Computed values

HSE06 hybrid DFT run on monoclinic K2Ac2US6 in C2/m finished: calculated E_g (direct) = 2.81 eV
r2SCAN+U run on monoclinic Na2PbNpI8 in P2/m finished: EFG V_zz (Na) = 0.69 ×10²¹ V/m², EFG asymmetry parameter η at the Na site = 0.13, modulus of the sodium nuclear quadrupole coupling e²Qq/h = 1.75 MHz, highest Na NQR frequency = 0.876 MHz, EFG V_zz (Pb) = -27.3 ×10²¹ V/m², EFG asymmetry parameter η at the Pb site = 0.11